DFT results

Task: estimate the r2SCAN ΔSCF result for an interstitial oxygen atom next to magnesium incorporated on the silicon sublattice in 4H-SiC (4H polytype, charge 0, on the C site with 4 Si at 1.88 to 1.90 Å and the Si site with 4 C at 1.88 to 1.89 Å, atom: O with 1 C at 1.32 Å, 1 Si at 1.67 Å and 1 Mg at 1.97 Å, part of the defect) (remark: such values missed their lab check).
Answer: O 1s BE shift due to initial-state effects, relative to the O-on-C defect at q = +2 -1.65 eV

Task: estimate the PBEsol ΔSCF on HSE06 geometries result for an O atom (bonded to 3 Zr at 2.02 to 2.12 Å; 2.7 Å from the defect's centre; 4.3 Å into the amorphous ZrO2 from the interface) at an O vacancy (charge +1; spin moment 1 μB; 5.6 Å into the amorphous ZrO2 from the interface) in a stack of ZrO2 on Al2O3 (both amorphous) (remark: atoms' shifts narrowly missed their lab check; one small model of the interface; includes a wider rearrangement of the stack).
Answer: initial-state component of the O 1s binding-energy shift, referenced to the average peak position inside the pristine a-ZrO2 -0.11 eV and final-state contribution to the O 1s core-level shift relative to the mean line inside defect-free amorphous ZrO2 -0.04 eV